Calculated properties

At the DFT-r2SCAN level, Fr2CuF5 (francium copper fluoride) [P4/mmm] (remark: doubtful: a reported test of magnetic order or of stability may not show what is said of it) shows a highest spin moment of any atom of 1.161 μB.

At the DFT-r2SCAN level, the (100) surface of MnAlGe (manganese aluminum germanide) [Pnma] (9.3 Å film) shows a highest spin moment of any atom of 3.798 μB.

According to DFT-HSE06, substitutional Pd on the Y site in YNiO3 (yttrium nickelate) [Pnma] (1 in 8) (remark: doubtful: the cells may differ in a second way, such as a distortion that only some of them made, so their differences needn't come from the stated change) has a highest spin moment of any atom of 1.576 μB.

At the DFT-PBEsol level, the (11-20) surface of Ta2VO6 (tantalum vanadium oxide) [P-31m] (5.2 Å film) shows a highest spin moment of any atom of 1.446 μB.